{"compound": "tetragonal Ni6GeTe2", "space_group": "I4mm", "method": "PBEsol", "bulk modulus [GPa]": 135}
{"compound": "L12 AuCu3", "space_group": "Pm-3m", "system": "copper-site indium, 1 in 24", "method": "AM05", "remark": "doubtful: it includes the strain energy of another functional's geometry", "substitution energy [eV]": 0.12}